Task: estimate the DFT (r2SCAN) result for tetragonal NpBe$_{2}$Si$_{2}$ in P4/nmm.
Answer: formation enthalpy -0.34 eV atom⁻¹

Task: estimate the r²SCAN+rVV10 result for SmHoBr3 in C2/m.
Answer: formation enthalpy -1.77 eV atom⁻¹